First-principles data

[DFT-HSE06] AlSiCN (space group P3m1), Bi substitutional on Si, 1 in 18: substitution energy = 7.36 eV
[DFT-PBEsol] In3AlAsSb3 (space group P3m1), Si substituting for As, 1 in 4: substitution energy = 1.10 eV